First-principles data

I/Al(111) with 3.6 I atoms nm⁻² adsorbed on the originally clean surface, removal of one surface atom as AlI3(g), A = 0.83 nm² per surface cell by rev-vdW-DF2//r2SCAN+rVV10 (remark: not checked against measurements; an upper bound) => ΔE_removal at the most favorable site found, with any ligands drawn from the surface 1.95 eV
N/Mo(100) with 1.3 N atoms nm⁻² adsorbed on the originally clean surface, removal of one surface atom as Mo(g), A = 0.79 nm² per surface cell by RPBE//r2SCAN+rVV10 (remark: not checked against measurements; an upper bound; r2SCAN+rVV10's magnetism here may be an artefact) => ΔE_removal at the most favorable site found, with any ligands drawn from the surface 5.91 eV
initially bare amorphous HfO2, after adsorbing 7.5 HBr per nm², removal of one surface atom as H2O(g), 1.20 nm² cell by HSE06//r2SCAN+rVV10 (remark: not checked against measurements; a rebuilt layer, which a real surface needn't reach; an upper bound; one patch of a glass that a learned potential made) => ΔE_removal at the most favorable site found, with any ligands drawn from the surface 1.10 eV
fluorinated monoclinic ZrO2(001) carrying 7.5 μ-F per nm², after 1.9 HF per nm² have adsorbed, removal of one surface atom as H2O(g), A = 1.07 nm² per surface cell by rev-vdW-DF2//r2SCAN+rVV10 (remark: not checked against measurements; an upper bound) => ΔE_removal at the most favorable site found, with any ligands drawn from the surface 1.56 eV
F-substituted anatase TiO2(101), with 3.4 O/nm² of the initially bare surface replaced by 2 F per O, removal of one surface atom as TiF4(g), A = 1.16 nm² per surface cell by r2SCAN+rVV10 (remark: not checked against measurements; an upper bound) => ΔE_removal at the most favorable site found, with any ligands drawn from the surface 3.65 eV
initially bare MgO(100), after replacing 0.7 O per nm² by 2 F each, removal of one surface atom as MgF2(g), 1.41 nm² cell by r2SCAN+rVV10 (remark: not checked against measurements; an upper bound) => ΔE_removal at the most favorable site found, with any ligands drawn from the surface 6.91 eV
Si0.5Ge0.5(100)-(2×1), with one H on each dimer atom, after replacing 4.9 H per nm² by I, removal of one surface atom as SiI4(g), A = 1.23 nm² per surface cell by r2SCAN+rVV10 (remark: not checked against measurements; an upper bound; one random arrangement of the alloy) => ΔE_removal at the most favorable site found, with any ligands drawn from the surface 5.09 eV
Ir(111), with a quarter layer of O in fcc hollows (2×2), after adsorbing 3.9 Cl per nm², removal of one surface atom as IrCl(g), A = 1.02 nm² per surface cell by rev-vdW-DF2//r2SCAN+rVV10 (remark: not checked against measurements; an upper bound) => ΔE_removal at the most favorable site found, with any ligands drawn from the surface 7.66 eV
initially bare AlN(10-10), after adsorbing 19.4 F per nm², removal of one surface atom as AlF3(g), 0.93 nm² cell by r2SCAN+rVV10 (remark: not checked against measurements; a rebuilt layer, which a real surface needn't reach; an upper bound) => ΔE_removal at the most favorable site found, with any ligands drawn from the surface 3.42 eV
monolayer H-terminated Si(111) (one H per top Si atom) after adsorbing 2.6 HCl molecules per nm², removal of one surface atom as SiCl3(g), A = 1.15 nm² per surface cell by r2SCAN+rVV10 (remark: not checked against measurements; a rebuilt layer, which a real surface needn't reach; an upper bound) => ΔE_removal at the most favorable site found, with any ligands drawn from the surface 3.09 eV
initially bare CoSi2(111), ending in a Si-Co-Si trilayer, after adsorbing 16.4 F per nm², removal of one surface atom as Co(g), 1.10 nm² cell by r2SCAN+rVV10 (remark: not checked against measurements; a rebuilt layer, which a real surface needn't reach; an upper bound; r2SCAN+rVV10's magnetism here may be an artefact) => ΔE_removal at the most favorable site found, with any ligands drawn from the surface 5.03 eV
rearranged configuration of the OH-covered amorphous InGaZnO4 surface after exchange of 3.4 OH groups per nm² for F, removal of one surface atom as InF3(g), A = 1.16 nm² per surface cell by RPBE//r2SCAN+rVV10 (remark: not checked against measurements; an upper bound; one patch of a glass that a learned potential made) => ΔE_removal at the most favorable site found, with any ligands drawn from the surface 4.02 eV